Computed values

## monoclinic HfO2 (space group P21/c), Al on Hf's site
HSE results
(+1/-1) defect level above the top of the valence band: 1.14 eV
(+1/-1) defect level below the bottom of the conduction band: 4.57 eV